We ran HSE06@PBE on AlGaInN3 (P3m1, #156) (-0.8% biaxial strain in the (0001) plane) and found that its calculated smallest direct gap is 1.937 eV.

We ran HSE06@PBE on Mg2GeO4 (Fd-3m) and found that its calculated smallest direct gap is 5.136 eV. As measured, Mg2GeO4 (spinel, Fd-3m) has an optical gap of 5.1 eV (film, spectroscopic ellipsometry).

When B2 cesium chloride is calculated with PBE+D3(BJ), the calculated smallest direct gap is 5.210 eV. Measurements on it find a band gap of 8.2 eV.

When rock-salt SrS (Fm-3m) (at 6 GPa) is calculated with GW (G₀W₀@PBE), the calculated smallest direct gap is 4.091 eV. Measurements on SrS (NaCl structure, Fm-3m) at ambient pressure find a smallest direct gap of 4.83 eV (2 K, at X).

When RbN3 (P4/mmm) (at 12 GPa) is calculated with DFT-PBEsol, the calculated smallest direct gap is 3.611 eV.

When carbon (Fd-3m, #227) (+1.6% biaxial strain in the (001) plane) is calculated with GW (G₀W₀@PBE), the calculated smallest direct gap is 6.910 eV. Experimentally, unstrained C (diamond, Fd-3m) has a smallest direct gap of 7.3 eV (Γ25'v to Γ15c).

We ran PW91 on rocksalt barium sulfide (Fm-3m, #225) and found that its calculated smallest direct gap is 2.340 eV. Experimentally, it has a smallest direct gap of 3.94 eV (NaCl type, single crystal, 2 K, direct gap at X point).

When AlB2N2P (I-4m2, #119) is calculated with HSE06@PBE, the calculated smallest direct gap is 2.172 eV.